{"compound": "Ir(111), with a quarter layer of O in fcc hollows (2×2)", "system": "surface Ir atom (bonded to O and 9 Ir, and to Si of the adsorbate; 1.2 Å below the adsorbate-free surface's top heavy atom) beside intact adsorbed SiBr4, coverage 0.98 per nm²", "method": "RPBE ΔSCF on r²SCAN+rVV10 geometries", "remark": "its lab check passed, but had no case like this; at best metastable, as a reacted form is lower", "binding energy of the Ir 4f7/2 photoemission line (zero at the Fermi level, calibrated using one measured line) [eV]": 60.61, "Ir 4f7/2 CLS relative to the substrate component [eV]": -0.20}